{"compound": "Bi2Mg6N", "space_group": "Fm-3m", "system": "(1 1 1) surface, film 5.2 angstroms in thickness", "method": "HSE06", "calculated E_gap [eV]": 0.0}
{"compound": "δ-SnAu", "system": "Na replacing Sn, 1 of 16 replaced", "method": "r2SCAN", "unit-cell parameter a [angstrom]": 4.348, "unit cell dimension c [angstrom]": 5.603, "average distance from the dopant site to its 6 nearest neighbors [angstrom]": 2.975, "relative variation of the volume per atom [%]": -0.308}
{"compound": "InAlGa3P3As2", "space_group": "Cm", "method": "HSE06", "cell volume per atom [Å3/atom]": 22}
{"compound": "Ge3Si2C3", "space_group": "Fmm2", "method": "PET-OMat-S+D3(BJ) (machine-learned potential)", "cell volume per atom [Å3/atom]": 13}